DFT results

Si(100)-(2×1):H, one H per surface dimer atom, reaction Si-H* + SiPh(OMe)3 → Si-SiPh(OMe)2* + MeOH (ligand exchange on a hydrogen-ended surface), 1.18 nm² cell | HSE06-D3(BJ)//r2SCAN+rVV10 (remark: not checked against measurements) | adsorption energy of the reactant before it reacts (negative values mean binding): -0.69 eV | reaction energy from separated reactants to separated products: 0.25 eV | energy change from separated reactants to products still adsorbed on the surface: -0.06 eV | energy needed to release the adsorbed product into the gas phase: 0.32 eV
(101) surface of α-cristobalite SiO2 with a surface NH2 density of 4.9 nm⁻², reaction N-H* + Sn(NMe2)4 → N-Sn(NMe2)3* + HNMe2 (first ligand exchange), 1.63 nm² cell | ωB97M-V//r2SCAN+rVV10 (remark: not checked against measurements; the surface is metastable, as it has a lower form) | adsorption energy of the reactant before it reacts (negative values mean binding): -0.91 eV | reaction energy from separated reactants to separated products: -0.73 eV | reaction energy from separated reactants to separated products, best site found: -0.84 eV | energy change from separated reactants to products still adsorbed on the surface: -0.82 eV | energy needed to release the adsorbed product into the gas phase: 0.09 eV